Computed values

Cu3Ag3O2 (#1) by r2SCAN → energy of formation -0.17 eV/atom
AcLaTl2Te4 (#10) by r2SCAN → energy of formation -1.36 eV/atom